First-principles data

Calculations on interstitial F next to interstitial O in diamond-cubic Ge [Fd-3m] (at the measured lattice, charge +1, atom: Ge with 1 O at 1.78 Å, 1 F at 1.88 Å and 2 Ge at 2.41 Å, 1.8 Å from the defect) with r²SCAN yield a Bader charge of Ge (ground state) of 0.95 e and a change in the Bader charge of Ge (from the perfect crystal) of 0.95 e.